We ran r²SCAN+rVV10 on a loss peak (mostly the O-H stretch of OH bonded to Hf) in the infrared difference spectrum (after less before, reacting groups only, field normal to the surface, 20 cm-1 line width) of the step O-H* + TaCl5 → O-TaCl4* + HCl on hydroxylated (1̄11) face of monoclinic-phase HfO₂ with singly coordinated OH at 2.3 nm⁻² and bridging OH at 2.3 nm⁻² (1.3 nm² supercell) (remark: not checked against measurements; the product may have lower forms) and found that its IR intensity loss per cell (equivalent single line of the same peak height) is 13 km/mol.